Computed values

LaZn2GaAl in Imm2 was studied in PBEsol, where its density of states within about 0.2 eV of the Fermi level equals 0.289 states/eV per atom, its shear modulus (Hill average) equals 53.28 GPa, its Young's modulus (Hill average) equals 131.5 GPa, its Poisson's ratio (Hill average) equals 0.234, its longitudinal speed of sound in a polycrystal equals 4.911 km/s and its transverse speed of sound in a polycrystal equals 2.893 km/s.

Within v2-sregTM, RhCa2N2 (001) in I4/mmm (6.1 Å film) is found to have a density of states within about 0.2 eV of the Fermi level of 0.857 states/eV per atom.

UPS in P4/nmm was studied in PBEsol+SOC (remark: doubtful), where its density of states within about 0.2 eV of the Fermi level equals 1.574 states/eV per atom, its largest spin moment on one atom equals 0.954 μB and its largest orbital moment on one atom, in size equals 0.867 μB. When UPS (P4/nmm) is measured, the ordered moment is 1.6 μB (ZrSiS type, for U).

Nb2Zr2CN3 in R3m was studied in PBEsol, where its density of states within about 0.2 eV of the Fermi level equals 0.336 states/eV per atom, its shear modulus (Hill average) equals 172.0 GPa, its Young's modulus (Hill average) equals 430.8 GPa, its elastic constant C11 equals 504.9 GPa, its elastic constant C12 equals 164.4 GPa and its elastic constant C13 equals 199.6 GPa.